With r2SCAN, we obtain for CuHf3C (space group #63) an elastic constant C44 of 73.4 GPa, an elastic constant C55 of 98.3 GPa and an elastic constant C66 of 82.7 GPa.

Calculations on V4FeMnO12 (space group #5) with r²SCAN+U yield an elastic constant C11 of 103 GPa, an elastic constant C12 of 44.6 GPa, an elastic constant C13 of 39.9 GPa, an elastic constant C22 of 81.8 GPa, an elastic constant C23 of 34.3 GPa and an elastic constant C33 of 110 GPa.